r2SCAN+rVV10//rev-vdW-DF2 predicts that Ti atom adsorbed on the Al-terminated Al₃Ti(110) surface (remark: the same calculation in rev-vdW-DF2 missed its lab check) has an E_form relative to bulk Ti of 0.58 eV. rev-vdW-DF2 gives adsorbed NH on ε-TaN(101̄1) (N termination) (remark: this method missed its lab check) a formation energy relative to NH₃(g) and H₂(g) of -1.63 eV. HISS gives an O vacancy near the interface in HfO₂/SiO₂/Si(001) (2.7 Å into the amorphous SiO2 from interface 2, the first interface of SiO2 with HfO2, at a site bonded to 2 Si, Fermi level at the VBM of Si, against O2 molecules) (remark: one site in one model; not checked against measurements) a formation energy of the defect with charge q = 0 of 5.75 eV. optB88-vdW//rev-vdW-DF2 predicts that I-precovered Ru(0001) (5.9 I per nm²) with adsorbed CH (1.02 nm² of surface per periodic cell) (remark: the same calculation in rev-vdW-DF2 missed its lab check on clean surfaces) has a formation energy relative to CH₄(g) and H₂(g) of 0.97 eV and a change in adsorption energy relative to the clean surface (positive = weaker binding) of 0.48 eV. RPBE//rev-vdW-DF2 predicts that Mo(110) with adsorbed AlHF (remark: the same calculation in rev-vdW-DF2 missed its lab check; some starts fell apart, so it may be short-lived) has a formation energy with respect to solid Al and gas-phase HF of -2.50 eV. DFT-r2SCAN predicts that substitutional titanium (Ti_Hf) near the interface in an amorphous HfO₂-on-SiO₂ stack, both layers amorphous (0.4 Å into the amorphous HfO2 from interface 2, at a site bonded to 7 O, Fermi level at the VBM of amorphous HfO2, against hcp Ti and hcp Hf) (remark: one site in one model; not converged with the cell's size; not checked against measurements) has a formation energy of the defect with charge q = -1 of 4.38 eV. rev-vdW-DF2 predicts that PF₂(ads) on NiSi₂(111) with Si termination (remark: this method missed its lab check) has a formation energy w.r.t. HF(g) + PH₃(g) + H₂(g) of -1.12 eV. r2SCAN+rVV10//rev-vdW-DF2 gives CH3CHC adsorbed on Si-terminated ZrSi2(021) (axes c < a < b) (remark: the same calculation in rev-vdW-DF2 missed its lab check) a formation energy relative to CH₄(g) and H₂(g) of 3.01 eV. rev-vdW-DF2 gives Ir(211) with adsorbed CH₂ (remark: this method missed its lab check) a formation energy relative to CH₄(g) and H₂(g) of 0.08 eV. HISS predicts that fluorine incorporated in place of oxygen in an amorphous Ga-Zn-O network (Ga-to-Zn ratio of 1 to 5) (Fermi level at the conduction band edge, reference states ½F₂ and ½O₂, oxygen site with original nearest neighbors Ga (1.82 Å) and Zn (1.94, 2.07, 2.11 Å)) (remark: a learned potential made the glass; not checked against measurements; one site in one model; the ion has left its site, so it's more like an interstitial near a neutral vacancy) has a formation energy at charge -1 of 0.33 eV. DD-PBE0 predicts that O interstitial in amorphous InGaZnO₄ (at a site where it rests at charge 0 as a peroxide ion, with O bonded to Ga at 1.95 Å, In at 2.29 Å, and O bonded to Ga at 1.90 Å, Zn at 1.97 Å, Fermi level at the conduction band minimum, against ½O2) (remark: a learned potential made the glass; not checked against measurements, and a related check on crystals missed; one site in one model) has a formation energy at charge 0 of 0.90 eV and a formation energy at charge -2 of -1.60 eV. rev-vdW-DF2 gives CHC adsorbed on Hf/N-terminated HfN(100) (remark: this method missed its lab check; the program warned about an electronic state) a formation energy relative to CH₄(g) and H₂(g) of 3.11 eV. r2SCAN+rVV10//rev-vdW-DF2 predicts that atomic B adsorbed on Si-terminated NbSi2(10-12) (remark: the same calculation in rev-vdW-DF2 missed its lab check) has a formation energy relative to BH₃(g) and H₂(g) of -1.17 eV. RPBE//rev-vdW-DF2 predicts that atomic Rh adsorbed on Rh(211) precovered with 23.4 Si per nm² (1.07 nm² cell) (remark: the same calculation in rev-vdW-DF2 missed its lab check on clean surfaces; the surface itself rearranges; the layer rearranges into a lower form than its reference; an adsorbed state may be short-lived; the layer has a lower arrangement that the search missed) has an E_form relative to bulk Rh of -1.66 eV and a change in adsorption energy relative to the clean surface (positive = weaker binding) of -1.99 eV. RPBE//rev-vdW-DF2 gives CH₃N(CH₃)CH₂CN(CH₂)CH₃ on the mixed aluminum/cobalt-terminated CoAl (110) surface (remark: the same calculation in rev-vdW-DF2 missed its lab check) a formation energy w.r.t. CH₄(g) + NH₃(g) + H₂(g) of 8.23 eV. DD-PBE0 gives oxygen interstitial defect in a-In-Ga-O, In/Ga = 3/1 (peroxo site, q = 0 geometry: d(O–Ga) = 1.96 Å, d(O–In) = 2.20 Å, d(O′–Ga) = 1.88 Å, d(O′–In) = 2.56 Å, E_F = E_C, vs. ½O₂) (remark: a learned potential made the glass; not checked against measurements, and a related check on crystals missed; one site in one model) a formation energy at charge 0 of 0.89 eV and a formation energy at charge -2 of -1.09 eV. DFT-r2SCAN predicts that an O vacancy near the interface of Al2O3 on Al0.25Ga0.75N(0001) (4.7 Å into the amorphous Al2O3 from interface 2, the N face, (000-1), of Al0.25Ga0.75N against Al2O3, at a site bonded to 3 Al, Fermi level at the VBM of Al0.25Ga0.75N, against O2 molecules) (remark: one site in one model; a lower structure may be missing; not checked against measurements) has a formation energy of the defect with charge q = +2 of 2.03 eV. DFT-r2SCAN predicts that a molecule of N₂ occupying an interstice in an amorphous oxide of In and Ga in the atomic ratio 2:1 (void-adjacent site average, E_F = E_CBM, vs. N₂(g)) (remark: a learned potential made the glass; not checked against measurements; without dispersion) has a formation energy at charge 0 of 1.50 eV. r2SCAN+rVV10//rev-vdW-DF2 gives CH2CHCHC adsorbed on Al-terminated γ-TiAl(110) (remark: the same calculation in rev-vdW-DF2 missed its lab check; the slab's lower magnetic state isn't used) a formation energy relative to CH₄(g) and H₂(g) of 4.45 eV. RPBE//rev-vdW-DF2 gives Co(0001)-adsorbed BN(C(CH₃)(NCH₃))(CH₃) (remark: the same calculation in rev-vdW-DF2 missed its lab check) an energy of formation from BH₃(g), NH₃(g), CH₄(g) and H₂(g) of 3.74 eV. DFT-r2SCAN gives fluorine substituting for oxygen in amorphous indium gallium zinc oxide (In:Ga:Zn = 3:2:1) (threefold O site in the pristine host with Zn at 2.01 Å and In at 2.04 and 2.10 Å, E_F = E_C, ½F₂ and ½O₂ as references) (remark: a learned potential made the glass; not checked against measurements; one site in one model; in a larger cell the conduction band may take its electrons) a formation energy at charge -1 of -0.08 eV. DD-PBE0 predicts that F on O's site in amorphous In-Ga-Zn oxide (In:Ga:Zn = 4:2:3) (at an O site originally bonded to Ga at 1.83 Å, Zn at 2.03 Å, In at 2.18 Å, Fermi level at the conduction band minimum, against ½F2 and ½O2) (remark: a learned potential made the glass; not checked against measurements; one site in one model) has a formation energy at charge +1 of -0.76 eV and a formation energy at charge -1 of 0.73 eV. HSE06 (relaxed in HSE06) predicts that nitrogen incorporated in place of oxygen in an amorphous In-Zn-O network (In-to-Zn ratio of 1 to 3) (Fermi level at the conduction band edge, reference states ½N₂ and ½O₂, oxygen site with original nearest neighbors Zn (2.02 Å) and In (2.11, 2.11, 2.45 Å)) (remark: a learned potential made the glass; not checked against measurements, and a related check on crystals missed; one site in one model) has a formation energy at charge +1 of 5.23 eV, a formation energy at charge 0 of 4.58 eV and a formation energy at charge -1 of 4.15 eV. HISS gives F interstitial in amorphous Ga₂O₃ (fluoride site at q = -1, F–Ga bond lengths 2.01 and 2.02 Å, Fermi level at the CBM, referenced to ½F₂) (remark: a learned potential made the glass; not checked against measurements; one site in one model) a formation energy at charge -1 of -4.53 eV. DFT-r2SCAN gives F on O's site in amorphous In-Ga-Zn oxide (In:Ga:Zn = 1:3:2) (at an O site originally bonded to Ga at 1.85 Å, In at 2.06 Å, In at 2.12 Å, Zn at 2.47 Å, Fermi level at the conduction band minimum, against ½F2 and ½O2) (remark: a learned potential made the glass; not checked against measurements; one site in one model) a formation energy at charge +1 of -0.51 eV. rev-vdW-DF2 predicts that CH3CC adsorbed on Ru/Si-terminated CsCl-type RuSi(110) (remark: this method missed its lab check) has a formation energy relative to CH₄(g) and H₂(g) of 3.54 eV. RPBE//rev-vdW-DF2 gives Ni(111) with adsorbed CH₃C(C)CH (remark: the same calculation in rev-vdW-DF2 missed its lab check) a formation energy relative to CH₄(g) and H₂(g) of 5.37 eV. HISS gives V_O near the a-HfO₂/a-Al₂O₃ interface (a-Al₂O₃ side, 5.1 Å from interface 2, site with 3 Al nearest neighbors, Fermi level at the valence band maximum of a-HfO₂, O₂ molecule reference) (remark: one site in one model; not converged with the cell's size; not checked against measurements) a formation energy of the defect with charge q = +1 of 2.63 eV. HISS gives V_O near the a-Al₂O₃/a-InGaZnO₄ interface (a-Al₂O₃ side, 4.2 Å from interface 2, site with 3 Al nearest neighbors, Fermi level at the valence band maximum of a-InGaZnO₄, O₂ molecule reference) (remark: one site in one model; not converged with the cell's size; not checked against measurements) a formation energy of the defect with charge q = 0 of 6.88 eV. DFT-HSE06 gives an interstitial H2 molecule in amorphous Ga-Zn oxide (Ga:Zn = 5:1) (mean over sites beside voids, Fermi level at the conduction band minimum, against H2 gas) (remark: a learned potential made the glass; not checked against measurements) a formation energy of the 0 charge state without dissociation of H₂ of 0.29 eV. DFT-HSE06 predicts that V_O near the a-HfO₂/a-In₃GaZn₂O₈ interface (at a depth of 4.0 Å in amorphous In₃GaZn₂O₈ from interface 1, with 3 In and 1 Zn nearest neighbors, E_F = E_VBM of a-In₃GaZn₂O₈, relative to molecular O₂) (remark: one site in one model; the defect moves or rebonds away from this site; a lower structure may be missing; not checked against measurements) has a formation energy of the defect with charge q = +2 of -2.25 eV. rev-vdW-DF2 gives TiCl2 adsorbed on Si-terminated C54-TiSi2(111) (remark: this method missed its lab check; some starts fell apart, so it may be short-lived) a formation energy (reference species: Ti(s), HCl(g), H₂(g)) of -3.56 eV.